Calculated properties

With r2SCAN meta-GGA, we obtain for an O atom (bonded to 1 Ga and 3 Zn; 3.41 Å from the defect) at an O vacancy (charge +2; the missing O was bonded to 3 Zn; nearest metals Zn at 2.1 Å, Zn at 2.7 Å, Zn at 2.7 Å, Ga at 3.2 Å and Zn at 3.3 Å) in amorphous gallium zinc oxide with an atomic Ga:Zn ratio of 1:2 (remark: such values missed their lab check; a learned potential made the glass; includes a lasting rearrangement of the glass; the sign means little, as η is near 1) a ¹⁷O QCC (C_Q) of 1.38 MHz and an EFG tensor asymmetry of 0.98. With HSE06 on r²SCAN geometries, we obtain for an O atom (bonded to 4 Zn at 1.91 to 2.01 Å) in a-In–Ga–Zn–O with cation ratio In:Ga:Zn = 5:1:6 (defect-free, melt-quenched sample 6) (remark: such values missed their lab check; a learned potential made the glass) a ¹⁷O QCC (C_Q) of 1.30 MHz. With LAK on r²SCAN geometries, we obtain for an O atom (bonded to 2 Ga and 1 Zn; 3.03 Å from the defect) at an O vacancy holding one H (charge +1; as H on metal; the missing O was bonded to 4 Zn; nearest metals Zn at 2.0 Å, Zn at 2.0 Å, Zn at 2.9 Å, Zn at 2.9 Å and Zn at 3.3 Å) in amorphous In-Ga-Zn oxide (In:Ga:Zn = 1:3:6) (remark: such values missed their lab check; a learned potential made the glass) a ¹⁷O QCC (C_Q) of 5.35 MHz. Calculations on an O atom (bonded to 3 In; 3.45 Å from the defect) at interstitial H (charge -1; as a hydroxyl; nearest metals Ga at 2.3 Å, Ga at 2.4 Å, In at 2.8 Å, In at 3.0 Å and In at 3.1 Å) in amorphous indium gallium oxide with an atomic In:Ga ratio of 3:1 with LAK on r²SCAN geometries (remark: such values missed their lab check; a learned potential made the glass; it may ionize in a larger cell; metals trap two of the electrons, and in HSE06 such forms are almost never as stable as charge +1) yield a ¹⁷O QCC (C_Q) of 4.61 MHz. Calculations on an O atom (bonded to 3 In at 2.11 Å) in amorphous indium zinc oxide with an atomic In:Zn ratio of 5:1 (defect-free, melt-quenched sample 5) with r2SCAN meta-GGA (remark: such values missed their lab check; a learned potential made the glass) yield a ¹⁷O QCC (C_Q) of 3.25 MHz and an EFG tensor asymmetry of 0.44. With HSE06 on r²SCAN geometries, we obtain for an O atom (bonded to 1 In and 2 Ga; 2.62 Å from the defect) at an O vacancy (charge 0; the missing O was bonded to 3 Ga; nearest metals Ga at 1.6 Å, Ga at 2.0 Å, Ga at 2.1 Å, In at 3.3 Å and Ga at 3.4 Å) in amorphous indium gallium oxide with an atomic In:Ga ratio of 1:2 (remark: such values missed their lab check; a learned potential made the glass; includes a lasting rearrangement of the glass) a ¹⁷O QCC (C_Q) of 3.68 MHz. With HSE06 on r²SCAN geometries, we obtain for an O atom (bonded to 1 In and 2 Ga; 2.96 Å from the defect) at an O vacancy holding one H (charge -1; as H on metal; the missing O was bonded to 1 Ga and 2 Zn; nearest metals Zn at 1.4 Å, Ga at 1.8 Å, Zn at 2.0 Å, Zn at 3.4 Å and In at 3.6 Å) in a-In–Ga–Zn–O with cation ratio In:Ga:Zn = 1:1:4 (remark: such values missed their lab check; a learned potential made the glass; it may ionize in a larger cell; metals trap two of the electrons, and in HSE06 such forms are almost never as stable as charge +1) a ¹⁷O QCC (C_Q) of 5.31 MHz. Calculations on an O atom (bonded to 3 Ga; 3.64 Å from the defect) at an O vacancy (charge 0; the missing O was bonded to 3 Ga; nearest metals Ga at 1.9 Å, Ga at 2.2 Å, Ga at 2.4 Å, Ga at 2.6 Å and Ga at 3.9 Å) in amorphous indium gallium oxide with an atomic In:Ga ratio of 1:5 with r2SCAN meta-GGA (remark: such values missed their lab check; a learned potential made the glass; the sign means little, as η is near 1) yield a ¹⁷O QCC (C_Q) of 4.20 MHz and an EFG tensor asymmetry of 0.93. Calculations on an O atom (bonded to 3 Ga at 1.83 to 1.96 Å) in amorphous gallium zinc oxide with an atomic Ga:Zn ratio of 2:1 (defect-free, melt-quenched sample 6) with r2SCAN meta-GGA (remark: such values missed their lab check; a learned potential made the glass) yield a ¹⁷O QCC (C_Q) of 5.51 MHz and an EFG tensor asymmetry of 0.21. Calculations on an O atom (of a hydroxyl; neighbours Zn at 2.08 Å (which has 4 O), Zn at 2.11 Å (4 O), In at 2.13 Å (5 O); H at 0.988 Å; 0.99 Å from the defect) at interstitial H (charge +1; as a hydroxyl; nearest metals Zn at 2.4 Å, Zn at 2.6 Å, Ga at 2.6 Å, In at 2.8 Å and Ga at 2.8 Å) in amorphous In-Ga-Zn oxide (In:Ga:Zn = 1:1:2) with HSE06 on r²SCAN geometries (remark: such values missed their lab check; a learned potential made the glass) yield a ¹⁷O QCC (C_Q) of -4.90 MHz and an EFG tensor asymmetry of 0.19. With HSE06 on r²SCAN geometries, we obtain for an O atom (bonded to 2 In and 1 Ga at 1.82 to 2.13 Å) in a-In–Ga–Zn–O with cation ratio In:Ga:Zn = 3:1:1 (defect-free, melt-quenched sample 6) (remark: such values missed their lab check; a learned potential made the glass) a ¹⁷O QCC (C_Q) of 6.23 MHz. With HSE06 on r²SCAN geometries, we obtain for an O atom (bonded to 3 In; 1.67 Å from the defect) at interstitial H (charge -1; as a hydroxyl; nearest metals In at 2.5 Å, In at 2.6 Å, In at 2.7 Å, In at 2.8 Å and In at 2.9 Å) in a-In2O3 (remark: such values missed their lab check; a learned potential made the glass; it may ionize in a larger cell; metals trap two of the electrons, and in HSE06 such forms are almost never as stable as charge +1; includes a lasting rearrangement of the glass) a ¹⁷O QCC (C_Q) of 3.71 MHz.